TiNbMn3Fe (space group Cmc21)
functional: LDA
DOS near E<sub>F</sub> (about ±0.4 eV): 1.381 states/eV per atom
TiNbFe<sub>4</sub>–TiNbMn<sub>4</sub> mixing energy (P63mc endmembers as reference): -1.149 meV atom⁻¹

NbC (space group I4/mmm), neutral N interstitial, under +1.6% of biaxial strain in the (001) plane, 32-atom cell
functional: PBEsol
DOS near E<sub>F</sub> (about ±0.4 eV): 0.339 states/eV per atom